First-principles data

r²SCAN predicts that BaCa3Sb2O (space group I4mm, #107) has a formation energy from the elements of -1.87 eV per atom. r2SCAN+rVV10+SOC predicts that Mg on the Ag site (Mg_Ag) in intermetallic AgCu4Bi (space group F-43m, #216) (1 in 4) has a substitutional energy of -0.68 eV. r2SCAN+rVV10 predicts that neutral Zr on the Ni site (Zr_Ni) (4-fold site) in Zr4Ni7Ge6 (zirconium nickel germanide) (space group Im-3m, #229) (34-atom cell) has an electronic DOS in a window of about ±0.4 eV centered on the Fermi energy of 0.704 states/eV per atom. DD-RSH-CAM predicts that H substituting for O (4-fold site) in wolframite-type InVO4 (space group P2/c) (1 in 32) has a total spin moment ms of the cell of 1 μ_B and a maximum site-projected spin moment of 1.013 μ_B. PET-OMAD-S (machine-learned potential) predicts that Ta5Mo (space group Cmmm) has a B0 of 185 GPa. LDA predicts that Zr substituting for Ta (3-fold site) in Ta2NbMoC3 (space group R3m) (1 in 8) has an electronic DOS in a window of about ±0.4 eV centered on the Fermi energy of 0.431 states/eV per atom. PBEsol gives Cu4Hg2Sn2SeSTe6 (space group Cm) a mixing energy relative to Cu2HgSnSeTe3 and Cu2HgSnSTe3 in the Cm structure of 0.761 meV/atom. r²SCAN predicts that Mg on the Zn site (Mg_Zn) in intermetallic Y4Au3Zn (space group P4/mmm, #123) (1 in 4) has a unit cell dimension a of 3.595 Å, a c lattice constant of 14.32 Å, an average bond length at the dopant site (14 nearest neighbors) of 3.317 Å and an atomic volume change ΔΩ/Ω0 of 1.000 %. LDA gives ordered Cd0.6Hg0.4S0.6Se0.4 (100) (space group C2, #5) (14.1 Å film) an IP of 5.93 eV. CHGNet 0.3.0 (machine-learned potential) predicts that a (010) slab of Na2CuF4 (sodium copper fluoride) (space group P2_1/c, #14) (9.2 Å film) has a γ_surf of 0.38 J/m². r²SCAN gives Zr on the Ti site (Zr_Ti) (next to 7 Al and 7 Ti) in intermetallic Ti3Al2 (space group R-3m, #166) (1 in 21) a unit cell dimension a of 4.501 Å, a c lattice constant of 14.27 Å, an average bond length at the dopant site (14 nearest neighbors) of 3.013 Å and an atomic volume change ΔΩ/Ω0 of 1.142 %. EV93 gives intermetallic Ca2Pd2Cu (space group Fdd2, #43) a theoretical VBM–CBM gap of 0.00 eV. PBEsol+DMFT gives vanadium on the Cu site in chalcopyrite-type CuPN2 (1 in 8) a largest persistent d-electron local moment in the paramagnet of 3.625 μ_B and a max. instantaneous d moment of 3.712 μ_B. LDA predicts that a neutral O vacancy in Hg2OCl (space group C2/c) (32-atom cell, from the pure elements) (remark: doubtful: it includes the strain energy of another functional's geometry) has a formation energy of 2.62 eV. PBEsol gives the (100) surface of Y3ZnN (space group Cmcm) (3.5 Å film) a γ_surf of 1.13 J/m². GAM predicts that Mo on the Sn site (Mo_Sn) in CdSnP2 chalcopyrite (1 in 8) has a substitutional energy of 1.59 eV. PBEsol gives a (101) slab of BaRh2B2 (barium rhodium boride) (space group I4/mmm, #139) (7.3 Å film) a γ_surf of 1.57 J/m². r²SCAN gives a (010) slab of Ga2AlP3 (gallium aluminum phosphide) (space group Cc, #9) (17.3 Å film) a γ_surf of 1.01 J/m². r2SCAN+SOC gives Tl on the In site (Tl_In) (site 2 of 3) in Ag3CuIn4Te8 (silver copper indium telluride) (space group P-4, #81) (1 in 8) (remark: doubtful: it includes the strain energy of another functional's geometry) a substitutional energy of 0.82 eV. PET-MAD-S 1.6 (machine-learned potential) gives CaPdAl2Si (calcium palladium aluminum silicide) (space group Fmm2, #42) a B0 of 86 GPa. r²SCAN predicts that InAlSb2 (space group P-4m2) has a unit cell dimension a of 4.501 Å and a c lattice constant of 6.362 Å. LDA gives a (110)-cut slab of ZrTe (zirconium telluride) (about 10 Å thick) an E_vac − EF of 4.16 eV. DD-RSH-CAM gives Hf on the Al site (Hf_Al) in WAlO4 (tungsten aluminum oxide) (space group C2/m, #12) (1 in 6) (remark: doubtful: the cell's symmetry or starting geometry may have kept it from a lower structure) a theoretical widest band gap in the vicinity of the Fermi level of 1.167 eV, a theoretical HOMO-LUMO gap of 0.000 eV, a total spin moment ms of the cell of 3 μ_B and a maximum site-projected spin moment of 0.555 μ_B. PBEsol gives a neutral vacancy on the Fe sublattice (V_Fe) in Ta2FeB2 (tantalum iron boride) (space group P4/mbm, #127) (30-atom cell) an average outward movement of the atoms coordinating the defect site of 0.063 Å and a largest atomic shift in the host crystal of 0.064 Å. PBEsol gives intermetallic Ru3Pt2Ni (010) (space group Cm, #8) (5.4 Å film) (remark: doubtful) a magnetic moment per atom of 0.00 Bohr magnetons per atom. optB86b-vdW predicts that Pb2SnSeTe2 (space group P3m1, #156) (remark: doubtful) has a directionally averaged hole effective mass (harmonic mean) of 0.092 m_e. r²SCAN predicts that NbW2Ge2Si4 (110) (space group I4mm, #107) (4.6 Å film) has an average nearest-neighbor distance ⟨dNN⟩ of 2.523 Å, a slab thickness d between the centres of the outermost atoms of 3.186 Å and a shortest interatomic distance of 2.477 Å. SCAN+rVV10 gives the (110) surface of LaYAg2 (space group P4/mmm) (10.3 Å film) an E_vac − EF of 3.13 eV. r²SCAN predicts that a neutral Sc-on-Ru antisite in ScRu2Ga2 (space group P4/mbm) (30-atom cell, from the pure elements) (remark: doubtful: the cell's symmetry or starting geometry may have kept it from a lower structure) has a formation energy of 0.66 eV. HSE06 gives Pt on the Co site (Pt_Co) (site 2 of 6) in intermetallic Co6Pd (space group P-3m1, #164) (8.33% Pt) an electronic DOS in a window of about ±0.4 eV centered on the Fermi energy of 0.259 states/eV per atom, a degree of spin polarisation around EF of -12.88 %, a total spin moment ms of the cell of 23.48 μ_B and a maximum site-projected spin moment of 2.352 μ_B. r²SCAN gives intermetallic IrRh4In5 (110) (space group P4/mmm, #123) (8.8 Å film) an average nearest-neighbor distance ⟨dNN⟩ of 2.729 Å, a slab thickness d between the centres of the outermost atoms of 7.117 Å and a shortest interatomic distance of 2.667 Å. HSE06 gives intermetallic SrRuSn3 (100) (space group I4mm, #107) (4.8 Å film) an electronic DOS in a window of about ±0.2 eV centered on the Fermi energy of 0.565 states/eV per atom.